Q: What does PBE0-D3(BJ) give for the gas-phase reaction SiCl(CH3)3 → Si(CH2)(CH3)2 + HCl (remark: the same calculation in ωB97M-V missed its lab check on main-group barriers; the saddle lies below the separated products)?
A: The enthalpy of activation at 298 K for a single step is 296.7 kJ/mol and the activation entropy ΔS‡ at 298 K, 1 bar, one step is 19 J/(mol K).

Q: What does HSE06 give for the point defect Mg$_\text{Al}$ in α-Al$_{2}$O$_{3}$ in R$\bar{3}$c (charge state -1)?
A: The distance between Mg and its 3 nearest O neighbours is 1.94 Å, the harmonic magnesium–oxygen stretch constant for the 3 closest oxygen atoms is 6.8 eV/Å², the 4th to 6th shortest Mg–O interatomic distance is 2.08 Å and the Mg–O stretching force constant for the 4th to 6th nearest O atoms is 1.7 eV/Å².

Task: estimate the transition-state theory on optB88-vdW//r2SCAN+rVV10 result for RuO4 adsorbed on a full inhibitor layer of HCOOH (bound by HCOOH → CHO2* + ½ H2; 6.7 per nm²) on bare Cu(111) (1.48 nm² cell) (remark: not checked against measurements; the inhibitors move aside, over an unknown barrier; with estimated vibrations).
Answer: Arrhenius activation energy of molecular desorption at 250 °C 1.09 eV, log10 of the first-order rate constant for molecular desorption in s⁻¹ at 150 °C 4.1, log10 of the first-order rate constant for molecular desorption in s⁻¹ at 250 °C 6.6 and log10 of the first-order rate constant for molecular desorption in s⁻¹ at 350 °C 8.2

Q: What does RPBE//r2SCAN+rVV10 give for the reaction O-Hf(NEtMe)3* + H2O → O-Hf(NEtMe)2(OH)* + HNEtMe (co-reactant's ligand exchange; following O-H* + Hf(NEtMe)4 → O-Hf(NEtMe)3* + HNEtMe; the grafted Hf is bonded to one O and one OH of the surface) on a-Ta$_{2}$O$_{5}$ with 4.7 OH/nm² (slab model with a 1.27 nm² lateral cell) (remark: not checked against measurements; one patch of a glass that a learned potential made)?
A: The E$_{ads}$ before reaction (negative = bound) is -0.44 eV, the E(separated products) − E(separated reactants) is -0.93 eV, the E(separated products, best site found) − E(separated reactants) is -1.32 eV, the ΔE$_{rxn}$ from the separated reactants to the adsorbed products, prior to desorption is -0.94 eV and the desorption energy of the gas-phase product is 0.01 eV.

Task: estimate the r2SCAN+rVV10 result for 1,2,4-triazole adsorbed on diamond(100)-(2×1), with one H on each dimer atom (intact molecule, surface coverage 0.99 nm^-2) (remark: not checked against measurements).
Answer: adsorbate binding energy E$_{b}$ (more negative = stronger binding) -0.34 eV

Task: estimate the HSE06 on r2SCAN geometries (VASP) result for substitutional Sc on the Si site at the (6,2) double Shockley stacking fault on the (0001) plane in hexagonal C1 Si1 in P6$_{3}$mc (4H, Zhdanov sequence towards the Si face, q = -1) (remark: not checked against measurements; uncertain by about 0.01 eV from the potential step across the fault).
Answer: energy change on moving the guest from a bulk cubic site on its lower-energy side of the polar fault to the site nearest the fault plane (negative if bound) 0.423 eV and energy change on moving the guest from a bulk cubic site on its lower-energy side of the polar fault to the lowest-energy site near the fault (negative if bound) 0.264 eV

Task: estimate the ωB97M-V without VV10//ωB97X-D3(BJ) result for gaseous AlH3(SMe2) (name: (dimethyl sulfide)trihydridoaluminium).
Answer: permanent dipole moment (PDM) 4.76 D

Q: What does optB88-vdW//rev-vdW-DF2 give for the reaction Ir(C2H4)2Cp(g) + 9 NH3(g) → Ir(s) + 9 HCN(g) + 31/2 H2(g) (remark: this method missed its lab check, putting depositions too far uphill)?
A: The ΔE$_{rxn}$ (electronic) is 17.12 eV, the reaction Gibbs energy at 200 °C with all gaseous species at partial pressures of 1 bar is 4.45 eV, the reaction Gibbs energy at 300 °C with all gaseous species at partial pressures of 1 bar is 2.54 eV and the reaction Gibbs energy at 400 °C with all gaseous species at partial pressures of 1 bar is 0.58 eV.

Task: estimate the r2SCAN result for a Ga atom (bonded to 5 O; 2.79 Å from the defect) at interstitial H (charge -1; as a hydroxyl; nearest metals Zn at 2.5 Å, Zn at 2.6 Å, Zn at 2.7 Å, Ga at 2.8 Å and Ga at 2.8 Å) in amorphous multicomponent oxide with In, Ga and Zn cations in a mole ratio of 1:3:6 (remark: such values missed their lab check; a learned potential made the glass; metals trap two of the electrons, and in HSE06 such forms are almost never as stable as charge +1).
Answer: ⁷¹Ga NMR quadrupolar coupling parameter C_Q -13.2 MHz and quadrupolar asymmetry 0.22

Q: What does LAK on r2SCAN geometries give for an O atom (neighbours Zn at 1.91 Å (which has 4 O), In at 2.17 Å (6 O), In at 2.21 Å (6 O), In at 2.23 Å (6 O); 2.35 Å from the defect) at interstitial H (charge 0; as H on metal; nearest metals Zn at 2.0 Å, In at 2.2 Å, Zn at 2.6 Å, In at 2.8 Å and In at 3.1 Å) in amorphous In-Ga-Zn oxide (In:Ga:Zn = 4:1:1) (remark: a learned potential made the glass; the structure isn't a minimum in HSE06; this form is never the stable one in HSE06)?
A: The ¹⁷O isotropic hyperfine coupling constant is -31.0 MHz, the ¹⁷O hyperfine principal value (smallest in magnitude) is -17.9 MHz, the principal value of A(¹⁷O) with the second-largest magnitude is -18.2 MHz and the ¹⁷O hyperfine coupling A$_{zz}$ (largest-magnitude principal value) is -56.7 MHz.

Q: What does r2SCAN+rVV10 give for tetragonal (P42/nmc) ZrO2 with Sc on 6.25% of the cation sites and compensating vacancies on 1.56% of the O sites (clamped to the polar phase's (111) plane at 0% biaxial strain, in its own lowest orientation, one quasi-random Zr30Sc2O63 cell)?
A: The Born effective charge Z* of Sc (average) is 3.98 e, the Born effective charge Z* of Zr (average) is 5.41 e and the Born effective charge Z* of O (average) is -2.70 e.

Task: estimate the binary-encounter-Bethe (BEB) theory on Hartree-Fock orbitals with an ωB97M-V threshold result for gaseous As4 (name: tetraarsenic) (remark: not checked against measurements).
Answer: total electron-impact ionization cross section Q$_{ion}$(70 eV) 16.3 Å², total electron-impact ionization cross section Q$_{ion}$(100 eV) 14.6 Å², total electron-impact ionization cross section Q$_{ion}$(200 eV) 10.4 Å², total electron-impact ionization cross section Q$_{ion}$(500 eV) 5.59 Å² and total electron-impact ionization cross section Q$_{ion}$(1000 eV) 3.27 Å²

Q: What does transition-state theory on r2SCAN+rVV10 give for the reaction [C4H9O3P]H* + MoO2Cl2 → [C4H9O3P]MoOCl2(OH)* at a full inhibitor layer of butylphosphonic acid (bound by BuPO3H2 → PC4H10O3* + ½ H2; 5.4 per nm²), less one molecule per cell, on W (110), bare (at a gas pressure of 10 Pa, in a 1.48 nm² simulation cell) (remark: not checked against measurements; from a constrained structure, not a true saddle; its electronic state is in doubt; other bonds change too; the adsorbed precursor is ionized, so this holds only at about one per cell; the reference layer relaxed to a lower form; the top may be a constrained point on the way into the layer; with estimated vibrations)?
A: The base-10 logarithm of the per-site net rate in s⁻¹ at 250 °C, assuming no competing reactions is 4.2, the base-10 logarithm of the per-site net rate in s⁻¹ at 400 °C, assuming no competing reactions is 4.2 and the base-10 logarithm of the per-site net rate in s⁻¹ at 550 °C, assuming no competing reactions is 4.0.

Q: What does r2SCAN+rVV10 give for Y_Al at the 180° domain wall parallel to (21$\bar{3}$0) in hexagonal wurtzite AlN (IDB* with kinks every 2½ cells, wall stepping by motion of these kinks, -2% biaxial strain perpendicular to the polar axis, charge state 0, one defect per 81 Å² of wall area)?
A: The shortest yttrium bond at the most stable domain-wall position is 2.14 Å, the Bader charge of Y at its most stable site at the domain wall is 1.95 e, the distance from Y to its nearest bonded neighbour in the preferred domain is 2.14 Å and the Bader charge of Y in its preferred domain is 1.95 e.

Q: What does transition-state theory on rev-vdW-DF2//r2SCAN+rVV10 give for the reaction Si-H* + AlMe3 → Si-AlMe2* + CH4 (ligand exchange on a hydrogen-ended surface) on Si(100)-2×1 with both atoms of every dimer capped by a single H (slab model with a 1.18 nm² lateral cell) (remark: not checked against measurements)?
A: The log₁₀ of the rate of crossing the barrier from the gas, per free site, in s⁻¹, at p = 1 Torr and T = 100 °C is -6.5, the log₁₀ of the rate of crossing the barrier from the gas, per free site, in s⁻¹, at p = 1 Torr and T = 200 °C is -5.1, the log₁₀ of the rate of crossing the barrier from the gas, per free site, in s⁻¹, at p = 1 Torr and T = 300 °C is -4.2, the log₁₀ of the rate of crossing the barrier from the gas, per free site, in s⁻¹, at p = 1 Torr and T = 400 °C is -3.5, the log10 of the rate constant in s⁻¹ from the adsorbed state at 100 °C is 0.3 and the log10 of the rate constant in s⁻¹ from the adsorbed state at 200 °C is 2.8.

Task: estimate the scalar-relativistic r2SCAN result for a pair of neutral Rh and Ta atoms in vacuum (state: lowest found, energy reference: free atoms) (remark: not checked against measurements; lacks spin-orbit coupling, which matters here).
Answer: interaction energy at a separation of 1.8 Å -2.754 eV and interaction energy at a separation of 2 Å -4.582 eV

Q: What does LAK on r2SCAN geometries give for an O atom (neighbours Ga at 1.86 Å (which has 3 O), Ga at 1.87 Å (4 O), Ga at 2.06 Å (5 O); 2.69 Å from the defect) at an O vacancy holding one H (charge 0; as H on metal; the missing O was bonded to 2 Ga and 1 Zn; nearest metals Ga at 1.6 Å, Ga at 1.8 Å, Zn at 2.1 Å, Ga at 3.2 Å and Ga at 3.3 Å) in amorphous ternary oxide containing gallium and zinc in a mole ratio of 2 to 1 (remark: a learned potential made the glass; this form is never the stable one in HSE06)?
A: The site-projected s spin magnetisation (PAW sphere) is 0.006 electrons and the p-orbital spin population in the atom's PAW sphere is 0.071 electrons.

Q: What does PBEsol give for the band of the umbrella of CH3 bonded to Al and Si (mixed with the umbrella of CH3 bonded to Si; one mode per cell) at the reacting site after the step SiMe3(NMe2) → SiMe3* + NMe2* on bare AlN(10-10) (computational cell 0.9 nm² in area) (remark: not checked against measurements; the product may have lower forms; rough, from few k-points)?
A: The total in-plane IR intensity per cell (both components added) is 82 km/mol.

Q: What does r2SCAN give for an In atom (bonded to 5 O; 3.90 Å from the defect) at an O vacancy (charge +2; the missing O was bonded to 1 In and 2 Ga; nearest metals In at 1.9 Å, Ga at 2.0 Å, Ga at 2.1 Å, In at 3.3 Å and In at 3.4 Å) in amorphous ternary oxide containing indium and gallium in a mole ratio of 1 to 2 (remark: such values missed their lab check, which had only other elements; a learned potential made the glass; includes a lasting rearrangement of the glass)?
A: The C_Q (e²qQ/h) of ¹¹⁵In is 263 MHz and the quadrupolar asymmetry is 0.13.

Q: What does r2SCAN+rVV10 give for RP-phase Sr$_{2}$TiO$_{4}$ co-doped with 2 La at the Sr site and 2 Sc at the Ti site per 4 f.u. (lowest arrangement found, stress-free, space group Pc) (remark: not checked against measurements)?
A: The avg. bond distance for Sc is 2.070 Å, the shortest Sc bond length is 2.032 Å, the effective number of neighbours coordinating scandium is 5.9, the maximum atomic displacement of Sc relative to its ideal position is 0.04 Å and the maximum atomic displacement of O relative to its ideal position is 0.33 Å.

Task: estimate the r2SCAN+rVV10 result for the reaction La(NMe2)2* + F* + Ga(NMe2)3(g) → La(NMe2)3* + GaF(NMe2)2(g) at a top La atom (originally bonded to 9 F) on (0001) LaF$_{3}$ surface (periodic surface cell, 1.33 nm² in area) (remark: not checked against measurements; a state may be metastable).
Answer: reaction energy for uptake of the ligand 1.44 eV

Q: What does ωB97M-V//ωB97X-D3(BJ) give for the gas-phase dissociation AlMe2(NHtBu)⁺ → AlMe(NHtBu) + CH3⁺ (remark: not checked against measurements)?
A: The dissociation energy D_0 is 5.48 eV.

Task: estimate the HSE06 result for C on Si's site next to interstitial Cu in α-quartz SiO2 in P3221 (charge 0, spin 1/2, about C2 symmetry, nucleus: Cu with 2 O at 1.78 Å and 1 C at 1.91 Å, part of the defect and with the most spin) (remark: transition-metal guests' couplings missed their lab check; much of the isotropic part may be the PAW potential's error; the orbital term is left out, and may be large).
Answer: ⁶³Cu principal hyperfine coupling constant (smallest in magnitude) 14.2 MHz, principal value of A(⁶³Cu) with the second-largest magnitude 47.2 MHz, largest-magnitude principal ⁶³Cu HFCC -710 MHz and core-electron part A$_{1c}$ of the ⁶³Cu contact hyperfine coupling -174 MHz

Task: estimate the r2SCAN + spin-orbit coupling result for LaZn5 in P6/mmm (r2SCAN structure).
Answer: specific Sharvin conductance, (0001) plane 0.461 ×10¹⁵ S/m², specific Sharvin conductance, (10$\bar{1}$0) plane 0.379 ×10¹⁵ S/m², specific Sharvin conductance, (11$\bar{2}$0) plane 0.388 ×10¹⁵ S/m² and specific Sharvin conductance, (10$\bar{1}$1) plane 0.462 ×10¹⁵ S/m²